amorphous InGaZnO4 (cooled at 3 K/ps), O atom (bonded to 2 In, 1 Ga and 1 Zn at 2.01 to 2.26 Å), defect-free, quenched sample 3 by LAK on r2SCAN geometries (remark: such values missed their lab check; a learned potential made the glass) => quadrupole coupling C_Q of ¹⁷O -2.17 MHz
amorphous In-Ga-Zn oxide (In:Ga:Zn = 1:3:2), O atom (bonded to 1 In and 2 Ga; 3.39 Å from the defect) at an O vacancy (charge 0; the missing O was bonded to 3 Ga; nearest metals Ga at 1.4 Å, Ga at 1.7 Å, Ga at 1.9 Å, Zn at 3.5 Å and Zn at 3.5 Å) by LAK on r2SCAN geometries (remark: such values missed their lab check; a learned potential made the glass; the sign means little, as η is near 1) => quadrupole coupling C_Q of ¹⁷O -3.40 MHz